Computed values

formula & case & method & single-atom (Einstein) wavenumber (stiffest axis, with all other atoms held) [cm-1] \\
\hline
β-Si$_3$N$_4$ & C on the N site, charge 0, C3h symmetry, atom: the defect's C, with 3 Si as neighbours & PBEsol at r²SCAN's lattice & 904 \\